DFT results

B2GP-PLYP-D3(BJ)//ωB97X-D3(BJ) predicts that the gas-phase dissociative ionization e⁻ + GeCl2(NEt2) → GeCl2 + NEt2⁺ (rearranged) + 2 e⁻ (remark: not checked against measurements) has a thermochemical threshold at 0 K of 6.38 eV.